Computed values

compound, case, method, remark, result
glassy InGaZnO4, "O atom (bonded to 3 In and 1 Zn; 3.08 Å from the defect) at an O vacancy (charge 0; the missing O was bonded to 2 In and 2 Zn; nearest metals In at 1.4 Å, Zn at 1.8 Å, In at 2.4 Å, Zn at 2.8 Å and In at 3.8 Å)", HSE06 on r2SCAN geometries, such values missed their lab check; a learned potential made the glass, ¹⁷O quadrupolar coupling constant C_Q -2.42 MHz
"amorphous multicomponent oxide with In, Ga and Zn cations in a mole ratio of 4:2:3", "O atom (bonded to 1 Ga and 2 Zn; 2.79 Å from the defect) at interstitial H (charge +1; as a hydroxyl; nearest metals Zn at 2.4 Å, In at 2.5 Å, Zn at 2.6 Å, In at 2.7 Å and Ga at 3.0 Å)", LAK on r2SCAN geometries, such values missed their lab check; a learned potential made the glass, ¹⁷O quadrupolar coupling constant C_Q 4.42 MHz
"amorphous multicomponent oxide with In, Ga and Zn cations in a mole ratio of 1:2:1", "O atom (bonded to 1 In and 2 Ga; 2.99 Å from the defect) at interstitial H (charge -1; as H on metal; nearest metals Zn at 1.7 Å, In at 2.0 Å, In at 2.6 Å, Zn at 3.0 Å and Ga at 3.1 Å)", HSE06 on r2SCAN geometries, such values missed their lab check; a learned potential made the glass; usually not the lowest form at this charge, ¹⁷O quadrupolar coupling constant C_Q 4.94 MHz
amorphous In-Zn mixed oxide with a molar In-to-Zn ratio of 2:1, "O atom (bonded to 3 In; to 4 In without the defect; 3.12 Å from the defect) at an O vacancy holding one H (charge +1; as H on metal; the missing O was bonded to 4 In; nearest metals In at 2.1 Å, In at 2.2 Å, In at 2.6 Å, In at 3.0 Å and In at 3.5 Å)", LAK on r2SCAN geometries, "such values missed their lab check; a learned potential made the glass; the sign means little, as η is near 1", ¹⁷O quadrupolar coupling constant C_Q -2.71 MHz
"amorphous multicomponent oxide with In, Ga and Zn cations in a mole ratio of 3:1:1", "O atom (neighbours In at 2.08 Å (which has 6 O), In at 2.17 Å (5 O), In at 2.18 Å (4 O); 2.82 Å from the defect) at an O vacancy (charge 0; the missing O was bonded to 3 In; nearest metals In at 1.9 Å, In at 1.9 Å, In at 2.0 Å, Ga at 3.5 Å and In at 3.8 Å)", LAK on r2SCAN geometries, such values missed their lab check; a learned potential made the glass, ¹⁷O quadrupolar coupling constant C_Q 4.95 MHz; ηQ 0.66
"amorphous multicomponent oxide with In, Ga and Zn cations in a mole ratio of 10:1:1", "O atom (bonded to 3 In and 1 Zn; 3.27 Å from the defect) at an O vacancy (charge 0; the missing O was bonded to 2 In and 1 Zn; nearest metals In at 1.7 Å, In at 1.9 Å, Zn at 2.1 Å, In at 3.4 Å and In at 3.5 Å)", HSE06 on r2SCAN geometries, such values missed their lab check; a learned potential made the glass; it may ionize in a larger cell, ¹⁷O quadrupolar coupling constant C_Q 2.24 MHz
amorphous In-Zn mixed oxide with a molar In-to-Zn ratio of 1:3, "O atom (of a hydroxyl; neighbours Zn at 1.98 Å (which has 4 O), In at 2.17 Å (5 O), Zn at 2.33 Å (5 O); H at 0.996 Å; 1.0 Å from the defect) at interstitial H (charge +1; as a hydroxyl; nearest metals Zn at 2.5 Å, In at 2.6 Å, Zn at 2.6 Å, Zn at 2.6 Å and Zn at 2.6 Å)", HSE06 on r2SCAN geometries, such values missed their lab check; a learned potential made the glass, ¹⁷O quadrupolar coupling constant C_Q -4.69 MHz; ηQ 0.71
"amorphous multicomponent oxide with In, Ga and Zn cations in a mole ratio of 2:3:1", "O atom (bonded to 1 In and 2 Ga at 1.82 to 2.18 Å), defect-free, melt-quenched sample 1", LAK on r2SCAN geometries, such values missed their lab check; a learned potential made the glass, ¹⁷O quadrupolar coupling constant C_Q 4.34 MHz
"amorphous multicomponent oxide with In, Ga and Zn cations in a mole ratio of 2:1:3", "O atom (bonded to 1 In and 3 Zn; 2.84 Å from the defect) at an O vacancy holding one H (charge +1; as H on metal; the missing O was bonded to 2 In and 1 Zn; nearest metals Zn at 1.8 Å, In at 2.0 Å, In at 2.3 Å, In at 3.3 Å and Zn at 3.5 Å)", r²SCAN, such values missed their lab check; a learned potential made the glass, ¹⁷O quadrupolar coupling constant C_Q -2.08 MHz; ηQ 0.89
glassy In2O3, "O atom (bonded to 4 In; 3.25 Å from the defect) at an O vacancy (charge 0; the missing O was bonded to 3 In; nearest metals In at 1.8 Å, In at 1.8 Å, In at 2.5 Å, In at 3.4 Å and In at 3.7 Å)", r²SCAN, such values missed their lab check; a learned potential made the glass, ¹⁷O quadrupolar coupling constant C_Q -2.37 MHz; ηQ 0.51
"amorphous multicomponent oxide with In, Ga and Zn cations in a mole ratio of 5:1:6", "O atom (bonded to 1 In, 1 Ga and 2 Zn; 3.41 Å from the defect) at an O vacancy holding one H (charge +1; as H on metal; the missing O was bonded to 2 In and 2 Zn; nearest metals Zn at 2.0 Å, In at 2.2 Å, Zn at 2.2 Å, In at 2.3 Å and Ga at 3.7 Å)", LAK on r2SCAN geometries, such values missed their lab check; a learned potential made the glass, ¹⁷O quadrupolar coupling constant C_Q 0.90 MHz
amorphous Ga-Zn mixed oxide with a molar Ga-to-Zn ratio of 5:1, "O atom (bonded to 2 Ga and 1 Zn; 3.90 Å from the defect) at an O vacancy holding one H (charge -1; as H on metal; the missing O was bonded to 3 Ga; nearest metals Ga at 1.6 Å, Ga at 1.8 Å, Ga at 2.1 Å, Ga at 3.4 Å and Ga at 3.4 Å)", LAK on r2SCAN geometries, "such values missed their lab check; a learned potential made the glass; metals trap two of the electrons, and in HSE06 such forms are almost never as stable as charge +1; the sign means little, as η is near 1", ¹⁷O quadrupolar coupling constant C_Q 5.16 MHz
amorphous In-Ga-Zn oxide (In:Ga:Zn = 5:1:3), "O atom (bonded to 2 In, 1 Ga and 1 Zn; 3.39 Å from the defect) at interstitial H (charge -1; as a hydroxyl; nearest metals Zn at 2.4 Å, In at 2.6 Å, In at 2.7 Å, In at 2.7 Å and In at 2.8 Å)", r²SCAN, "such values missed their lab check; a learned potential made the glass; it may ionize in a larger cell; metals trap two of the electrons, and in HSE06 such forms are almost never as stable as charge +1", ¹⁷O quadrupolar coupling constant C_Q 0.63 MHz; ηQ 0.27
"amorphous multicomponent oxide with In, Ga and Zn cations in a mole ratio of 1:4:1", "O atom (bonded to 3 Ga and 1 Zn; to 3 Ga without the defect; 3.38 Å from the defect) at an O vacancy (charge 0; the missing O was bonded to 1 In and 2 Ga; nearest metals In at 1.1 Å, Ga at 1.5 Å, Ga at 3.2 Å, Ga at 3.3 Å and Ga at 3.4 Å)", HSE06 on r2SCAN geometries, such values missed their lab check; a learned potential made the glass; includes a lasting rearrangement of the glass, ¹⁷O quadrupolar coupling constant C_Q -2.60 MHz
"amorphous multicomponent oxide with In, Ga and Zn cations in a mole ratio of 1:1:2", "O atom (bonded to 1 In, 1 Ga and 2 Zn at 1.91 to 2.43 Å), defect-free, melt-quenched sample 3", HSE06 on r2SCAN geometries, such values missed their lab check; a learned potential made the glass, ¹⁷O quadrupolar coupling constant C_Q 3.73 MHz
amorphous In-Ga oxide (In:Ga = 3:1), "O atom (bonded to 4 In at 2.08 to 2.23 Å), defect-free, quenched sample 3", r²SCAN, such values missed their lab check; a learned potential made the glass, ¹⁷O quadrupolar coupling constant C_Q -2.32 MHz; ηQ 0.35
amorphous In-Ga-Zn oxide (In:Ga:Zn = 2:2:1), "O atom (bonded to 1 In, 1 Ga and 1 Zn; 3.42 Å from the defect) at interstitial H (charge -1; as a hydroxyl; nearest metals Ga at 2.6 Å, In at 2.6 Å, Ga at 2.6 Å, In at 2.7 Å and Ga at 3.1 Å)", r²SCAN, "such values missed their lab check; a learned potential made the glass; it may ionize in a larger cell; metals trap two of the electrons, and in HSE06 such forms are almost never as stable as charge +1", ¹⁷O quadrupolar coupling constant C_Q -3.70 MHz; ηQ 0.70
amorphous In-Zn mixed oxide with a molar In-to-Zn ratio of 1:1, "O atom (bonded to 2 In and 1 Zn at 2.01 to 2.24 Å), defect-free, melt-quenched sample 1", LAK on r2SCAN geometries, such values missed their lab check; a learned potential made the glass, ¹⁷O quadrupolar coupling constant C_Q 1.48 MHz
amorphous Ga2O3, "O atom (bonded to 3 Ga at 1.87 to 1.95 Å) (the 2nd highest in coupling of 3 such), defect-free, quenched sample 1", r²SCAN, such values missed their lab check; a learned potential made the glass, ¹⁷O quadrupolar coupling constant C_Q 6.26 MHz; ηQ 0.64
"amorphous multicomponent oxide with In, Ga and Zn cations in a mole ratio of 3:1:2", "O atom (bonded to 1 In, 1 Ga and 1 Zn; 3.71 Å from the defect) at interstitial H (charge +1; as a hydroxyl; nearest metals Zn at 2.5 Å, In at 2.7 Å, Ga at 2.8 Å, Ga at 3.0 Å and In at 3.1 Å)", HSE06 on r2SCAN geometries, such values missed their lab check; a learned potential made the glass; the structure isn't a minimum in HSE06, ¹⁷O quadrupolar coupling constant C_Q 5.77 MHz
"amorphous multicomponent oxide with In, Ga and Zn cations in a mole ratio of 2:1:1", "O atom (bonded to 4 In at 2.17 to 2.26 Å), defect-free, melt-quenched sample 3", LAK on r2SCAN geometries, such values missed their lab check; a learned potential made the glass, ¹⁷O quadrupolar coupling constant C_Q 2.35 MHz
amorphous In-Zn mixed oxide with a molar In-to-Zn ratio of 1:5, "O atom (bonded to 1 In and 3 Zn; 3.20 Å from the defect) at an O vacancy (charge 0; the missing O was bonded to 3 In; nearest metals In at 1.8 Å, In at 1.9 Å, In at 2.3 Å, Zn at 3.1 Å and Zn at 3.2 Å)", HSE06 on r2SCAN geometries, such values missed their lab check; a learned potential made the glass, ¹⁷O quadrupolar coupling constant C_Q 2.02 MHz
amorphous In-Ga mixed oxide with a molar In-to-Ga ratio of 1:5, "O atom (bonded to 3 Ga; 3.03 Å from the defect) at interstitial H (charge -1; as a hydroxyl; nearest metals Ga at 2.6 Å, Ga at 2.6 Å, Ga at 2.7 Å, Ga at 2.8 Å and Ga at 2.8 Å)", HSE06 on r2SCAN geometries, "such values missed their lab check; a learned potential made the glass; metals trap two of the electrons, and in HSE06 such forms are almost never as stable as charge +1; includes a lasting rearrangement of the glass; the sign means little, as η is near 1", ¹⁷O quadrupolar coupling constant C_Q -5.24 MHz
"amorphous multicomponent oxide with In, Ga and Zn cations in a mole ratio of 1:1:4", "O atom (bonded to 2 In and 2 Zn; to 2 In and 1 Zn without the defect; 2.41 Å from the defect) at interstitial H (charge -1; as a hydroxyl; nearest metals Zn at 2.5 Å, In at 2.5 Å, Zn at 2.6 Å, Zn at 2.6 Å and In at 2.7 Å)", r²SCAN, "such values missed their lab check; a learned potential made the glass; it may ionize in a larger cell; metals trap two of the electrons, and in HSE06 such forms are almost never as stable as charge +1; includes a lasting rearrangement of the glass; the sign means little, as η is near 1", ¹⁷O quadrupolar coupling constant C_Q 1.72 MHz; ηQ 0.99